1. polar orthorhombic (Pca21) ZrO2 with Ga on 6.25% of the cation sites and compensating vacancies on 1.56% of the O sites, (001) film at 0% biaxial strain, one quasi-random Zr30Ga2O63 cell, single domain, axis 1 the long one and 3 along the polarization as counted from fluorite: r2SCAN+rVV10 (remark: not checked against measurements) C11 321 GPa, C22 380 GPa, C33 388 GPa, C23 130 GPa, C13 101 GPa, C12 128 GPa
2. diffusion of the interstitial N in bulk L12 Al3Sc: PBEsol (remark: not checked against measurements) migration activation energy 1.10 eV
3. BC adsorbed on Al/Co-terminated CoAl(110): r2SCAN+rVV10//rev-vdW-DF2 (remark: the same calculation in rev-vdW-DF2 missed its lab check; the slab's lower magnetic state isn't used) E_f [BH3(g)/CH4(g)/H2(g) reference] 1.30 eV
4. hydroxylated α-cristobalite SiO2(101) (single silanols, 4.9 OH/nm²), band of the C-H stretch of CH2 bonded to C and N (the lower in wavenumber of 2 such; one mode per cell) at the reacting site after the step O-H* + Hf(NEtMe)4 → O-Hf(NEtMe)3* + HNEtMe, 1.6 nm² per periodic cell: r2SCAN+rVV10 (remark: not checked against measurements; the product may have lower forms) integrated IR absorption intensity per cell, polarised along the surface normal 1.5 km/mol
5. gas-phase reaction SiCl3(CH2CH2CH3) + Si(OOH)(OSiH3)3 → Si(OSiH3)3(OOSiCl2(CH2CH2CH3)) + HCl, second reactant: a molecular model of a hydroperoxide; surface modeled: silica: ωB97M-V//ωB97X-D3(BJ) (remark: not checked against measurements) activation enthalpy at 298 K relative to the separated reactants on the singlet surface 81.1 kJ mol⁻¹
6. t-phase (P42/nmc) ZrO2 with an uncompensated O-vacancy concentration of 1.56% of O sites, fully relaxed Zr32O63 supercell: LDA (remark: the same calculation in r2SCAN+rVV10 missed its lab check) one third of the trace of the static dielectric tensor at fixed strain 41.1, lowest principal static dielectric constant at constant strain 20.3, intermediate principal value of the clamped static dielectric tensor 50.7, largest principal static relative permittivity ε^S 52.2
7. titanium-doped HfO2 in the polar Pca2_1 phase, Ti on 6.25% of cation sites, epitaxially strained to the (111) plane of the polar phase at +1% biaxial strain, in its own lowest-energy orientation, single Hf30Ti2O64 SQS: HSE06 on r2SCAN+rVV10 geometries (remark: not checked against measurements) computed band gap (counting any defect levels) 4.66 eV
8. one tungsten atom incorporated on the iridium sublattice of IrSi at 0.8 Å below the silicon-terminated (011) face, indices refer to a cell with b < a < c: r2SCAN+rVV10 on rescaled rev-vdW-DF2 geometries (remark: the same calculation in rev-vdW-DF2 missed its lab check on pure metals) substitution energy E_sub (W on the Ir site, elemental solid reference states) 2.09 eV, impurity segregation energy, E(this site) − E(same site type 3.5 Å deep) 0.28 eV
9. beta-trisilicon tetranitride [P63/m, No. 176], O_i-Va_Si pair, charge -3, spin 1/2, about Cs symmetry, nucleus: Si with 4 N at 1.72 to 1.75 Å, 2.47 Å from the atom with the most spin, mean of 2 alike: PBEsol on HSE06 geometries (remark: the isotropic part lacks core polarization) A_iso(²⁹Si) -2.85 MHz, ²⁹Si dipolar hyperfine coupling T (A∥ = a_iso + 2T) -2.71 MHz
10. gas-phase reaction AsH2(SMe) → AsH2 + SMe: PBE0-D3(BJ) (remark: not checked against measurements) bond dissociation enthalpy at 298 K 240.2 kJ mol⁻¹, ΔS of reaction at T = 298 K and p = 1 bar 156 J/(mol K)
11. isolated Au atom on suspended single-layer h-BN containing a V_B, strained 2% biaxially in tension: HSE06+rVV10 on r2SCAN+rVV10 geometries (remark: not checked against measurements; assumes that the spin changes freely; leaving the opening costs more) through-sheet diffusion barrier from where the atom lands 0.74 eV
12. Σ43 (335)[1-10] symmetric tilt grain boundary in fcc Au: PBEsol + Landauer transport (remark: the same calculation in r2SCAN missed its lab check; a lower structure may exist) area-normalized resistance 0.216 fΩ m², electron reflection coefficient R (mean) 15.6 %, Landauer conductance per unit area 0.7229 ×10¹⁵ S/m²
13. Si:Sb (Fd-3m, 3.12 at.% substitutional, N_Sb = 1.5×10²¹ cm⁻³), periodic dopants in the neutral charge state, lattice vectors of the r2SCAN-relaxed undoped host, spin-orbit effects omitted: TASK on r2SCAN geometries (remark: the same calculation in HSE06 missed its lab check) computed band-gap change ΔEg for jellium electron doping of the pure host to the same carrier concentration -0.034 eV, Drude effective mass of the pure host with as many conduction electrons on a homogeneous positive background 0.357 m₀, Drude plasma frequency of the pristine host with the same electron concentration and a uniform compensating background 2.45 eV
14. calcium- and titanium-codoped wurtzite AlN, with 8.33% and 8.33% of cation sites occupied, respectively, (0001) film, in-plane biaxial strain -2%, a single quasi-random Al40Ca4Ti4N48 configuration: LDA (remark: the same calculation in r2SCAN+rVV10 missed its lab check) electromechanical coupling coefficient k_t² 5.4 %
15. Sb on Sn's site in free-standing monolayer SnS (puckered): dielectric-dependent range-separated hybrid r2SCAN (remark: one charge is never the lowest in HSE06 (negative U); such values missed their lab check) transition level ε(0/+1) measured from the VBM 1.99 eV, transition level ε(0/+1) measured down from the CBM 1.09 eV, ε(+1/0) vs. vacuum -3.68 eV, transition level ε(−1/0) measured from the VBM 1.87 eV, transition level ε(−1/0) measured down from the CBM 1.22 eV, ε(0/-1) vs. vacuum -3.80 eV
16. the transition state of the gas-phase reaction Hf(CH3O)3Cp + cyclo[NHSiH2NHSiH2] → Hf(cyclo[NSiH2NHSiH2])(CH3O)3 + CpH, singlet path; second reactant: a molecular model of a silazane ring of two Si; surface modeled: silicon nitride: ωB97X-D3(BJ) Hf···C separation in the bond undergoing cleavage 2.74 Å, MBO of the breaking Hf–C bond 0.54, H···N separation in the bond undergoing cleavage 1.48 Å, MBO of the breaking H–N bond 0.22, Hf-N distance (forming bond) 2.18 Å, forming-bond Hf-N Mayer BO 0.63